- trigonal Hf3ZrV8 (space group No. 156): r²SCAN resistivity × MFP, worst axis 18.5 ×10⁻¹⁶ Ω m², current spin polarisation P 23 %
- TiAuSi (space group Pnma): r²SCAN resistivity × MFP, worst axis 27.6 ×10⁻¹⁶ Ω m²
- rhombohedral Ca2LaAg9 (space group No. 166): r²SCAN resistivity × MFP, worst axis 19.6 ×10⁻¹⁶ Ω m²
- YGeSb (space group Cmcm): r²SCAN resistivity × MFP, worst axis 74.3 ×10⁻¹⁶ Ω m²
- monoclinic Eu5Cr2O12 (space group No. 12): r²SCAN resistivity × MFP, worst axis 852 ×10⁻¹⁶ Ω m², current spin polarisation P 100 %
- hexagonal La3Mg3AuTl2 (space group No. 189): r²SCAN resistivity × MFP, worst axis 38.2 ×10⁻¹⁶ Ω m²
- rhombohedral Ti2CBi (space group No. 166): r²SCAN resistivity × MFP, worst axis 24.4 ×10⁻¹⁶ Ω m², current spin polarisation P -4 %
- tetragonal Ba4MgZn (space group No. 123): r²SCAN resistivity × MFP, worst axis 73.3 ×10⁻¹⁶ Ω m², current spin polarisation P 4 %
- orthorhombic Mg2Rh3Zn (space group No. 65): r²SCAN resistivity × MFP, worst axis 9.37 ×10⁻¹⁶ Ω m²
- Ca2Rh3IrSi4 (space group P-4m2): r²SCAN resistivity × MFP, worst axis 43.0 ×10⁻¹⁶ Ω m²
- orthorhombic Nb2RhIr3 (space group No. 65): r²SCAN resistivity × MFP, worst axis 23.0 ×10⁻¹⁶ Ω m²
- Mg3Cu8Zn (space group R3m): r²SCAN resistivity × MFP, worst axis 9.52 ×10⁻¹⁶ Ω m²
- monoclinic Pt3Zn10 (space group No. 8): r²SCAN resistivity × MFP, worst axis 24.7 ×10⁻¹⁶ Ω m²
- hexagonal VWIr6 (space group No. 187): r²SCAN resistivity × MFP, worst axis 13.4 ×10⁻¹⁶ Ω m²
- Mg3Zr5 (space group Pmm2): r²SCAN resistivity × MFP, worst axis 69.7 ×10⁻¹⁶ Ω m²
- rhombohedral LaSc2Pd4Al (space group No. 166): r²SCAN resistivity × MFP, worst axis 21.8 ×10⁻¹⁶ Ω m²